First-principles data

At the PBE+D3(BJ) level, WSSe (R3m) shows a volume of 18.5 Å³/atom. At the r2SCAN0 level, PbSi2N4 (I-42d) shows a calculated smallest direct gap of 3.185 eV. At the GGA-PBE level, Pt5InAs (P4/mmm) (+3% biaxial strain in the (100) plane, other dimensions held) shows a density of states within about 0.2 eV of the Fermi level of 0.242 states/eV per atom, an energy relative to the unstrained cell of 34.31 meV/atom and a mean in-plane stress, positive in tension of 9.958 GPa. At the GGA-PBE level, PdNiGeSi (P21/m) (+4.5% isotropic strain within the (001) plane) shows a density of states within about 0.2 eV of the Fermi level of 0.339 states/eV per atom, an energy relative to the unstrained cell of 30.09 meV/atom and a mean in-plane stress, positive in tension of 6.717 GPa.